First-principles data

Crystal	Space group	Functional	Atomic volume [Å³/atom]
Ti4WRu3	P4/mmm, #123	PBEsol	14.5
In2SnGeO7	Cm, #8	MACE-MPA-0 (machine-learned potential)	14.3
Au2GeBi2	P-1, #2	PBEsol	22.9
HgZn4Se4Te	Cm, #8	Stillinger-Weber (force field)	24.7